First-principles data

H_i close to the Si(001)–SiO<sub>2</sub> boundary, interface 1, 7.1 Å deep in Si, 2 bonded Si neighbours when charged +1, 1 when charged -1 / HSE06 (remark: one site in one model; a metastable level; its depth differs with its charge; this method missed its lab check) / defect level (0/-1) above E<sub>V</sub> of silicon: 0.67 eV / separation of the Si conduction-band bottom from the 0/-1 charge-state transition level, E<sub>CBM</sub> − ε: 0.46 eV / 0/-1 CTL referenced to the VBM of amorphous SiO<sub>2</sub>: 4.28 eV / trap level (0/-1) below E<sub>C</sub> of a-SiO<sub>2</sub>: 3.19 eV
H_i close to the Si(001)–Si<sub>3</sub>N<sub>4</sub> boundary, host a-Si<sub>3</sub>N<sub>4</sub>, depth from interface 2: 4.3 Å, bonded neighbors: 1 N at q = +1, 1 Si at q = -1 / HISS (remark: one site in one model; one charge is only metastable; the same calculation in HSE06 missed its lab check) / defect level (+1/0) above E<sub>V</sub> of silicon: 3.14 eV / defect level (0/-1) above E<sub>V</sub> of silicon: -0.62 eV
•Si≡Si_2O centre near the interface of Si(001)/SiO<sub>2</sub>/La:HfO<sub>2</sub>, d = 0.4 Å into Si, interface 4: lower Si(001)/SiO<sub>2</sub> / HSE06 (remark: one site in one model; this method failed its lab check) / defect level (+1/0) above E<sub>V</sub> of silicon: 0.26 eV / separation of the Si conduction-band bottom from the +1/0 charge-state transition level, E<sub>CBM</sub> − ε: 0.87 eV / +1/0 CTL referenced to the VBM of amorphous HfO<sub>2</sub>: 3.01 eV / trap level (+1/0) below E<sub>C</sub> of a-HfO<sub>2</sub>: 2.55 eV / +1/0 CTL referenced to the VBM of amorphous SiO<sub>2</sub>: 3.95 eV / trap level (+1/0) below E<sub>C</sub> of a-SiO<sub>2</sub>: 3.52 eV
near-interface O vacancy in HfO<sub>2</sub>/Si(001), 1.0 Å into the amorphous HfO2 from interface 2, the lower (001) face of Si against HfO2, at a site bonded to 1 Hf + 1 Si / HSE06 (remark: one site in one model; this method missed its lab check) / defect level (+1/0) above E<sub>V</sub> of silicon: 0.04 eV / separation of the Si conduction-band bottom from the +1/0 charge-state transition level, E<sub>CBM</sub> − ε: 1.09 eV / +1/0 CTL referenced to the VBM of amorphous HfO<sub>2</sub>: 2.87 eV / trap level (+1/0) below E<sub>C</sub> of a-HfO<sub>2</sub>: 2.68 eV
H_i close to the Si(001)–Si<sub>4</sub>O<sub>5</sub>N<sub>2</sub> boundary, interface 2, 8.2 Å deep in Si, 2 bonded Si neighbours when charged +1, 1 when charged -1 / HISS (remark: one site in one model; a metastable level in HSE06; the same calculation in HSE06 missed its lab check) / defect level (+1/0) above E<sub>V</sub> of silicon: 1.17 eV / defect level (0/-1) above E<sub>V</sub> of silicon: 1.05 eV